Computed values

tetragonal beryllium telluride (BeTe) in #136, at 4 GPa by DFT-LDA -> theoretical Eg (direct) 1.953 eV; vs expt.: BeTe (zinc blende, F-43m) at ambient pressure: smallest direct gap 4.1 eV (300 K, optical reflection)
LaYO4 in Cm by GGA-PBEsol -> volume per atom 13.8 Å³/atom
monoclinic Sc2Ba2O5 in #12, on the lattice of Ba2In2O5 by GGA-PBEsol -> theoretical Eg (direct) 3.824 eV
trigonal AlNaS2 in #164 by vdW-DF-C09 -> volume per atom 18.1 Å³/atom
monoclinic ZnPb2S3 in #12 by GGA-PBEsol -> theoretical energy band gap 0.17 eV
hexagonal close-packed titanium by GGA-PBEsol -> electrical resistivity at 300 K 51.2 μΩ cm; vs expt.: resistivity 42 μΩ cm (α, hcp, 293 K)
tetragonal lithium zinc orthophosphate (LiZnPO4) in #82, -0.5% uniaxial strain along [100] by optB88-vdW+U -> theoretical energy band gap 4.78 eV
monoclinic ordered Ba2AuAs0.5P0.5 in #10 by PET-MAD-S 1.6 (machine-learned potential) -> lowest zone-center optical phonon frequency (negative if imaginary) 27.51 cm-1, direction-averaged lattice contribution to the thermal conductivity at room temperature 1.135 W/mK, isotopically pure lattice thermal conductivity κ_pure at room temperature, averaged over x, y and z 1.135 W/mK
hexagonal chromium diarsenide (CrAs2) in #194 by SOGGA11 (remark: without LO-TO splitting) -> highest Γ-point phonon frequency 384 cm-1
tetragonal AlKSiO4 in #82, +1.2% biaxial strain in the (110) plane by r²SCAN (remark: without LO-TO splitting) -> highest Γ-point phonon frequency 1028 cm-1
monoclinic In2SrI4 in #12, -2.4% biaxial strain in the (010) plane, other dimensions held by DFT-LDA -> theoretical energy band gap 1.99 eV
monoclinic Sr3Ba3P3ICl2 in #8, -1.2% biaxial strain in the (001) plane by GGA-PBEsol -> volume per atom 32.7 Å³/atom